Computed values

Formula	Symmetry	Case	Method	Remark	Result
Y3TaPt12	P4/mmm, no. 123	neutral Va_Y center (site 1 of 2), supercell size: 32 atoms, reference: pure elements	vdW-DF3-opt2	doubtful: it includes the strain energy of another functional's geometry	defect formation energy 5.9 eV
ordered AlP0.25As0.75	I-42m, no. 121	neutral Al_As center (site 2 of 2), supercell size: 64 atoms, reference: pure elements	LDA	doubtful: it includes the strain energy of another functional's geometry	defect formation energy 4.0 eV
VPd5	Cmmm	(010) surface, 22.8 Å film	HSE06	-	vacuum work function 4.8 eV
ordered Si0.5Ge0.25Sn0.25	Ama2, no. 40	C_Ge center, 1-in-8 replacement	LDA	-	calculated occupied-unoccupied gap 0.000 eV
Cd2Zn4SeTe5	P1, no. 1	neutral Va_Te center (site 5 of 5), supercell size: 24 atoms, reference: pure elements	PET-OMAD-S (machine-learned potential)	-	defect formation energy 2.5 eV
Na2Fe2OSe2	I4/mmm, no. 139	(100) facet, 6.0 Å thick film	PET-OMat-S (machine-learned potential)	-	surface energy 0.7 J m-2
Y2LuScS6	C2/m, no. 12	-	HSE06	-	median optical transition energy 6.216 eV
MoFe4	I4/mmm, no. 139	(001) facet, 14.5 Å thick film	PBEsol+SOC	-	net magnetic moment μ 1.9 μB/atom
tetragonal MoGe2	-	Hf_Mo center, 1-in-16 replacement	HSE03	-	DOS near EF (about ±0.4 eV) 0.214 states/eV per atom
ordered Sn0.5Ge0.25Si0.25	Cm, no. 8	neutral O_i center, supercell size: 24 atoms	r2SCAN	doubtful: the average over energy may be far from the value at the Fermi level itself, and can even change the other way	DOS near EF (about ±0.4 eV) 0.033 states/eV per atom
CdBr2	R-3m	sheet, 2 layers	HSE12s	-	me* 0.32 m_0
MgTl2SnS4	I-42m, no. 121	-	HSE06	-	calculated maximum bandgap in the neighbourhood of the Fermi energy 1.490 eV; calculated occupied-unoccupied gap 1.490 eV
Zr3Cu4Ge2	P31m	Pt substituting for Cu (9-fold site), 1 in 12	LAK	-	DOS near EF (about ±0.4 eV) 0.369 states/eV per atom
Fe3CoNi	P4mm, no. 99	-	EAM (force field)	-	mean atomic volume 11 A^3/atom
LaAg9Zn3	P-1, no. 2	-	N12	-	DOS near EF (about ±0.4 eV) 0.434 states/eV per atom
La2PdZn	P21/m, no. 11	neutral Va_Pd center, supercell size: 32 atoms, reference: pure elements	HSE06	doubtful: it includes the strain energy of another functional's geometry	defect formation energy 2.5 eV
K4CdBi2	R-3m, no. 166	neutral Va_Bi center, supercell size: 28 atoms, reference: pure elements	r2SCAN	-	defect formation energy 2.1 eV
Ir3Ni	P-6m2	(11-20) surface, 8.1 Å film	r2SCAN	-	surface energy 2.9 J m-2
Fe2Co3Ge	P-3m1, no. 164	(10-10) facet, 10.3 Å thick film	HISS	-	calculated Eg 0.0 eV
ZrNbO4	I41md, no. 109	(110) facet, 4.8 Å thick film	HSE06	doubtful	EA 3.3 eV
ordered Ga0.25Al0.75Sb	Pmm2, no. 25	Te_Sb center (next to 3 Al and 1 Ga), 1-in-16 replacement	PET-OMAD-S (machine-learned potential)	-	substitution energy -0.4 eV
ScPt2Ga7	Fmmm, no. 69	Si_Ga center (12-fold site), 1-in-21 replacement	r2SCAN	-	a-axis length 5.924 Å; b 5.927 Å; c-axis length 19.62 Å; mean distance between the dopant and its 12 nearest neighbours 2.900 Å; ΔV_atom/V_atom -0.279 %
In10N2AsP5Sb2	Pm, no. 6	-	r2SCAN	doubtful: it includes the strain energy of another functional's geometry	ΔEf -0.1 eV per atom
Ti7Co3	P63mc	neutral Ti interstitial, 40-atom cell, Ti-rich	MS-PBEl	doubtful: it includes the strain energy of another functional's geometry	defect formation energy 1.6 eV